1. Na2LiVS4 (space group Pmn21): r2SCAN conduction-band effective mass 2.80 m0
2. Bi1 O11 Pt4 Sr4 (space group P-1): r2SCAN conduction-band effective mass 1.50 m0
3. C12H16N2O (space group P-1): r2SCAN+rVV10 conduction-band effective mass 10.00 m0
4. C8H10ClNO3 (space group P-1): r2SCAN+rVV10 conduction-band effective mass 6.60 m0
5. Ce1 K2 S4 Sc1 (space group P2/m): r2SCAN+rVV10 conduction-band effective mass 0.82 m0
6. NaAuNpTe3 (space group Cmcm): r2SCAN+rVV10 conduction-band effective mass 2.70 m0
7. Br6 Na1 Tl1 U1 (space group P-31c): r2SCAN+U conduction-band effective mass 23.00 m0
8. Rb2BeSiSe4 (space group Fddd): r2SCAN+rVV10 conduction-band effective mass 1.10 m0
9. Ag1 Cl6 Li1 Sn1 (space group P-31c): r2SCAN conduction-band effective mass 0.62 m0
10. Rb4CdCl6 (space group R-3c): r2SCAN+rVV10 conduction-band effective mass 0.51 m0
11. Cd1 F8 Hf1 Li2 (space group I-4): r2SCAN conduction-band effective mass 0.76 m0
12. Ca2 H6 V1 (space group Fm-3m): r2SCAN conduction-band effective mass 1.40 m0
13. ordered WTe1.5Se0.5 (space group P-6m2): r2SCAN+rVV10 conduction-band effective mass 0.46 m0
14. F7 K3 Mn2 (space group I4/mmm): r2SCAN+U conduction-band effective mass 0.55 m0
15. Cu1 Fe2 Rh3 S8 (space group R3m): r2SCAN conduction-band effective mass 2.10 m0
16. C38H34Br2P2Pd (space group P-1): r2SCAN+rVV10 conduction-band effective mass 15.00 m0